We ran r²SCAN+rVV10 on the (111) surface of W5Si3 in I4/mcm and found that its work function is 4.64 eV. When a neutral Cu vacancy in Cu2MgSnS4 in I-42m is calculated with r²SCAN, the change of the net moment by a vacancy is 0.00 μB. We ran r²SCAN on Ag1 Ga1 Te3 Zn1 in C222₁, #20 and found that its energy of formation is -0.41 eV/atom. When a neutral tellurium vacancy (V_Te) in Bi1 Li3 Te3 in R-3, #148 (Te-rich) is calculated with r²SCAN+rVV10, the defect formation energy is 1.99 eV. We ran r²SCAN+rVV10 on Cd1 S1 Te4 Zn4 in Imm2, #44 and found that its energy of formation is -0.59 eV/atom. We ran r²SCAN+rVV10 on As16 In15 Mo1 in Fmm2, #42 and found that its computed band gap is 0.00 eV. We ran r²SCAN on MgCu2Ge2 in I4/mmm and found that its net moment is 0.00 μB/atom. When Au1 In1 Mg2 Te4 in I-42m, #121 is calculated with r²SCAN+rVV10, the volume is 33.1 Å³/atom. When Co3 Fe3 Sn2 in Pmmm, #47 is calculated with r²SCAN, the largest atomic moment is 3.10 μB, the magnetisation is 1.34 T, the size of the spin polarisation at Fermi level is 11 % and the lead of parallel spins over the best other order is 83 meV per magnetic atom. We ran the study of a defect (r²SCAN+rVV10, against HSE06's band edges) on an indium interstitial (Inᵢ) in wurtzite InSb in P6₃mc, #186 and found that its defect's formation energy in mid-gap, under the growth that favours it is 0.84 eV and its interstitial's formation energy in mid-gap, from its element is 0.84 eV. When Ba1 F12 Sb2 in P-1, #2 is calculated with r²SCAN+rVV10, the bulk modulus is 28 GPa. We ran r²SCAN on the (010) surface plane of perovskite SrHfS₃ and found that its surface energy is 0.69 J/m2.